titania (space group P4_2/mnm, No. 136), cleavage along the (001) plane, rutile structure, cleaved between atomic layers 1.48 Å apart, both surfaces terminated by Ti and O
functional: r2SCAN
remark: on a k-mesh that may miss the band edges
computed band gap at a rigid opening of 1.05 Å: 2.08 eV
computed band gap at a rigid opening of 1.4 Å: 1.94 eV
computed band gap at a rigid opening of 1.9 Å: 1.82 eV
computed band gap at a rigid opening of 2.6 Å: 1.74 eV
computed band gap at a rigid opening of 3.6 Å: 1.70 eV

InAs (space group F-43m), under a constant hydrostatic pressure of 8 GPa, in shear on (111) along [11-2], other stresses relaxed, stress and strain counted from the hydrostatic state
functional: HSE06 on r2SCAN geometries
remark: on a coarse k-mesh that may miss the band edges
energy gap E_g at the strain of maximum r2SCAN stress: 0.23 eV